Simulation summary

formula  method  interatomic distance between the central manganese atom and the fluorine atom of the ligand [Å]  q(Mn) of the central atom, IAO [e]  Bader charge of the central Mn atom [e]
gaseous MnF  PBE0-D3(BJ)  1.830  0.81  0.78